Simulation summary

Compound, Symmetry, Theory, Result
W2RhPt5, #38, r2SCAN meta-GGA, unscreened plasma energy of free electrons 3.83 eV; least unscreened plasma energy over polarisations 2.46 eV; sunlight absorbed by an opaque piece 37 %; daylight through a 10 nm film 12 %; width of hyperbolic range 0.00 eV; mean interband ε2 from 800 to 2500 nm 51
La8GaSb5, #82, r2SCAN+rVV10, states at Fermi level with spin-orbit coupling 1.06 per eV per atom
CsRb5ZnFeO5, #8, HSE06 hybrid DFT, sizes of the largest moments within atomic spheres (Fe) 3.28 μB; sizes of the largest moments within atomic spheres (O) 0.14 μB
Mg4Zn3, #139, r2SCAN meta-GGA, reflectance (450 nm) 88 %; reflectance (550 nm) 86 %; reflectance (633 nm) 87 %; reflectance (650 nm) 86 %
MnRuBe4, F-43m, r2SCAN meta-GGA, magnetisation 0.63 T; spin polarisation at Fermi level 72 %
Y2Ru2Ge, C2/c, r2SCAN meta-GGA, states at the Fermi level per eV per atom of its element (Y 4d) 0.17; states at the Fermi level per eV per atom of its element (Ru 4d) 0.17; states at the Fermi level per eV per atom of its element (Ge 4s) 0.021; states at the Fermi level per eV per atom of its element (Ge 4p) 0.15
Rb3MnH6, Fm-3m, r2SCAN meta-GGA, field gradient Vzz (Mn) 4.26 ×10²¹ V/m²; field gradient's asymmetry (Mn) 0.00; quadrupole coupling size (Mn) 34.0 MHz; highest NQR line (Mn) 10.2 MHz; field gradient Vzz (H) 0.91 ×10²¹ V/m²; field gradient's asymmetry (H) 0.07
CuAu2F8, #2, r2SCAN+rVV10, hole mass (at 3° from [10−1]) 1.7 m_e; hole mass (at 21° from [1−10]) 22 m_e
BaIr4Sn6, I-42m, r2SCAN meta-GGA, unscreened plasma energy of free electrons 2.83 eV; least unscreened plasma energy over polarisations 1.46 eV; lowest plasmon 13.74 eV; sunlight absorbed by an opaque piece 55 %; daylight through a 10 nm film 20 %; width of hyperbolic range 0.20 eV
Ba2SnBiAs, #11, r2SCAN+rVV10, "band centre from the Fermi level (filled shells, Bi 6s) -10.88 eV; electrons per atom (filled shells, Bi 6p) 4.0; band centre from the Fermi level (filled shells, Bi 6p) -2.06 eV; electrons per atom (filled shells, As 4s) 1.7; band centre from the Fermi level (filled shells, As 4s) -10.11 eV; electrons per atom (filled shells, As 4p) 4.6"
Rb2PrCl5, #62, r2SCAN+rVV10, electron mass (along a) 2.2 m_e; electron mass (along b) 4.0 m_e; electron mass (along c) 16 m_e
ScCrRh6, #123, r2SCAN meta-GGA, shear modulus 116 GPa; Young's modulus 295 GPa; Poisson ratio 0.27; density 10.5 g/cm³; hydrostatic bulk modulus 218 GPa; universal anisotropy index 0.55
YPd5As2, #71, r2SCAN meta-GGA, "electrons per atom (filled shells, As 4p) 3.6; band centre from the Fermi level (filled shells, As 4p) -4.64 eV"
LaAg8Te6, R-3, r2SCAN+rVV10, "band centre from the Fermi level (filled shells, Te 5s) -10.93 eV; electrons per atom (filled shells, Te 5p) 4.6; band centre from the Fermi level (filled shells, Te 5p) -2.30 eV"
MgZr2Cu2, #127, r2SCAN meta-GGA, shear modulus 34.1 GPa; Young's modulus 92.3 GPa; Poisson ratio 0.35; density 6.14 g/cm³; hydrostatic bulk modulus 106 GPa; universal anisotropy index 1.9
KLiReF6, #163, r2SCAN meta-GGA, quadrupole coupling size (Li) 0.0085 MHz; highest NQR line (Li) 0.0043 MHz; field gradient Vzz (Re) 5.53 ×10²¹ V/m²; field gradient's asymmetry (Re) 0.00; quadrupole coupling size (Re) 260 MHz; highest NQR line (Re) 77.9 MHz